La7Ni3 in P63mc / DFT-r2SCAN (remark: metallic, and in good metals electrons carry most of the heat) / electronic thermal conductivity from the Wiedemann–Franz law at room temperature 1.9 W/m·K / ratio of bulk modulus to shear modulus 7.08 / longitudinal wave speed cL 2.71 km s⁻¹ / shear sound velocity 0.94 km s⁻¹ / Debye sound velocity vD 1.06 km s⁻¹ / θ_Debye 104 K / minimum lattice thermal conductivity κ_min 0.27 W/m·K
Ti₄C₃N in Pm-3m / DFT-r2SCAN (remark: metallic, and in good metals electrons carry most of the heat) / electronic thermal conductivity from the Wiedemann–Franz law at room temperature 48 W/m·K / ratio of bulk modulus to shear modulus 1.30 / longitudinal wave speed cL 10.5 km s⁻¹ / shear sound velocity 6.46 km s⁻¹ / Debye sound velocity vD 7.13 km s⁻¹ / θ_Debye 987 K / minimum lattice thermal conductivity κ_min 2.8 W/m·K
WNi₃Zn₂ in P4/mmm / DFT-r2SCAN (remark: metallic, and in good metals electrons carry most of the heat) / electronic thermal conductivity from the Wiedemann–Franz law at room temperature 61 W/m·K / ratio of bulk modulus to shear modulus 2.15 / longitudinal wave speed cL 5.35 km s⁻¹ / shear sound velocity 2.87 km s⁻¹ / Debye sound velocity vD 3.20 km s⁻¹ / θ_Debye 416 K / minimum lattice thermal conductivity κ_min 1.2 W/m·K
Sr2PdAl in R3m / r²SCAN+rVV10 (remark: metallic, and in good metals electrons carry most of the heat) / charge-carrier thermal conductivity LσT at room temperature calculated with r²SCAN 26 W/m·K / ratio of bulk modulus to shear modulus 3.02 / longitudinal wave speed cL 3.02 km s⁻¹ / shear sound velocity 1.45 km s⁻¹ / Debye sound velocity vD 1.63 km s⁻¹ / θ_Debye 150 K / minimum lattice thermal conductivity κ_min 0.32 W/m·K
BaRhInSn in R3m / DFT-r2SCAN (remark: metallic, and in good metals electrons carry most of the heat) / electronic thermal conductivity from the Wiedemann–Franz law at room temperature 14 W/m·K / ratio of bulk modulus to shear modulus 2.34 / longitudinal wave speed cL 3.57 km s⁻¹ / shear sound velocity 1.86 km s⁻¹ / Debye sound velocity vD 2.09 km s⁻¹ / θ_Debye 203 K / minimum lattice thermal conductivity κ_min 0.44 W/m·K
LaYNi4Ga2 in P-6m2 / DFT-r2SCAN (remark: metallic, and in good metals electrons carry most of the heat) / electronic thermal conductivity from the Wiedemann–Franz law at room temperature 34 W/m·K / ratio of bulk modulus to shear modulus 2.58 / longitudinal wave speed cL 4.45 km s⁻¹ / shear sound velocity 2.25 km s⁻¹ / Debye sound velocity vD 2.52 km s⁻¹ / θ_Debye 290 K / minimum lattice thermal conductivity κ_min 0.74 W/m·K
Rh₃In₂S₂ in R-3m / DFT-r2SCAN (remark: metallic, and in good metals electrons carry most of the heat) / electronic thermal conductivity from the Wiedemann–Franz law at room temperature 12 W/m·K / ratio of bulk modulus to shear modulus 1.99 / longitudinal wave speed cL 4.82 km s⁻¹ / shear sound velocity 2.64 km s⁻¹ / Debye sound velocity vD 2.95 km s⁻¹ / θ_Debye 336 K / minimum lattice thermal conductivity κ_min 0.83 W/m·K
BaYPt₂ in P4/mmm / DFT-r2SCAN (remark: metallic, and in good metals electrons carry most of the heat) / electronic thermal conductivity from the Wiedemann–Franz law at room temperature 51 W/m·K / ratio of bulk modulus to shear modulus 2.66 / longitudinal wave speed cL 3.24 km s⁻¹ / shear sound velocity 1.62 km s⁻¹ / Debye sound velocity vD 1.82 km s⁻¹ / θ_Debye 186 K / minimum lattice thermal conductivity κ_min 0.43 W/m·K
HfTa₃C₄ in Pm-3m / DFT-r2SCAN (remark: metallic, and in good metals electrons carry most of the heat) / electronic thermal conductivity from the Wiedemann–Franz law at room temperature 37 W/m·K / ratio of bulk modulus to shear modulus 1.39 / longitudinal wave speed cL 6.65 km s⁻¹ / shear sound velocity 4.03 km s⁻¹ / Debye sound velocity vD 4.45 km s⁻¹ / θ_Debye 589 K / minimum lattice thermal conductivity κ_min 1.6 W/m·K
Sc₂SbSe in P-6m2 / DFT-r2SCAN (remark: metallic, and in good metals electrons carry most of the heat) / electronic thermal conductivity from the Wiedemann–Franz law at room temperature 28 W/m·K / ratio of bulk modulus to shear modulus 1.61 / longitudinal wave speed cL 5.16 km s⁻¹ / shear sound velocity 3.01 km s⁻¹ / Debye sound velocity vD 3.34 km s⁻¹ / θ_Debye 347 K / minimum lattice thermal conductivity κ_min 0.76 W/m·K
Y2HfAs3 in P-3m1 / DFT-r2SCAN (remark: metallic, and in good metals electrons carry most of the heat) / electronic thermal conductivity from the Wiedemann–Franz law at room temperature 28 W/m·K / ratio of bulk modulus to shear modulus 1.48 / longitudinal wave speed cL 5.12 km s⁻¹ / shear sound velocity 3.05 km s⁻¹ / Debye sound velocity vD 3.38 km s⁻¹ / θ_Debye 355 K / minimum lattice thermal conductivity κ_min 0.78 W/m·K
ZrRhIrIn in I-4m2 / DFT-r2SCAN (remark: metallic, and in good metals electrons carry most of the heat) / electronic thermal conductivity from the Wiedemann–Franz law at room temperature 67 W/m·K / ratio of bulk modulus to shear modulus 2.27 / longitudinal wave speed cL 5.05 km s⁻¹ / shear sound velocity 2.66 km s⁻¹ / Debye sound velocity vD 2.98 km s⁻¹ / θ_Debye 345 K / minimum lattice thermal conductivity κ_min 0.87 W/m·K
MgTiCuIn in P4mm / DFT-r2SCAN (remark: metallic, and in good metals electrons carry most of the heat) / electronic thermal conductivity from the Wiedemann–Franz law at room temperature 17 W/m·K / ratio of bulk modulus to shear modulus 1.80 / longitudinal wave speed cL 4.91 km s⁻¹ / shear sound velocity 2.77 km s⁻¹ / Debye sound velocity vD 3.08 km s⁻¹ / θ_Debye 353 K / minimum lattice thermal conductivity κ_min 0.86 W/m·K
YNi6P4 in P-6m2 / DFT-r2SCAN (remark: metallic, and in good metals electrons carry most of the heat) / electronic thermal conductivity from the Wiedemann–Franz law at room temperature 21 W/m·K / ratio of bulk modulus to shear modulus 2.62 / longitudinal wave speed cL 6.25 km s⁻¹ / shear sound velocity 3.14 km s⁻¹ / Debye sound velocity vD 3.52 km s⁻¹ / θ_Debye 456 K / minimum lattice thermal conductivity κ_min 1.3 W/m·K
HfZr₃CN₃ in Pm-3m / DFT-r2SCAN (remark: metallic, and in good metals electrons carry most of the heat) / κe at room temperature (Wiedemann–Franz, PBEsol) 56 W/m·K / ratio of bulk modulus to shear modulus 1.49 / longitudinal wave speed cL 7.57 km s⁻¹ / shear sound velocity 4.50 km s⁻¹ / Debye sound velocity vD 4.99 km s⁻¹ / θ_Debye 645 K / minimum lattice thermal conductivity κ_min 1.7 W/m·K
Pd₂Pt₃Cu in P-3m1 / DFT-r2SCAN (remark: metallic, and in good metals electrons carry most of the heat) / electronic thermal conductivity from the Wiedemann–Franz law at room temperature 66 W/m·K / ratio of bulk modulus to shear modulus 3.50 / longitudinal wave speed cL 4.28 km s⁻¹ / shear sound velocity 1.95 km s⁻¹ / Debye sound velocity vD 2.19 km s⁻¹ / θ_Debye 267 K / minimum lattice thermal conductivity κ_min 0.76 W/m·K